Formula & Space group & Theory & Result \\
\hline
LiCu2TaSe2S2 & P2, #3 & r2SCAN meta-GGA & shear modulus (Hill average) 14.22 GPa; Young's modulus (Hill average) 35.68 GPa; highest zone-centre vibration of the computed cell 424.4 cm⁻¹; energy of mixing from LiCu2TaSe4 and LiCu2TaS4 in the P-42m structure -3.419 meV/atom; Poisson's ratio (Hill average) 0.255; longitudinal speed of sound in a polycrystal 3.054 km/s \\
Ba3Sr3ZrO8 & C2/m & SOGGA11 & shear modulus (Hill average) 38.82 GPa; Young's modulus (Hill average) 97.66 GPa; energy of mixing from Sr6ZrO8 and Ba6ZrO8 in the Fm-3m structure 14.54 meV/atom; Poisson's ratio (Hill average) 0.258; longitudinal speed of sound in a polycrystal 4.854 km/s; transverse speed of sound in a polycrystal 2.773 km/s \\